Calculated properties

When wolframite-type MgWO4 (biaxially strained by +2% in the (001) plane) is calculated with hybrid DFT (HSE06), the d_max from O to its first coordination shell is 2.150 Å and the strain perpendicular to the (001) plane is -1.259 %.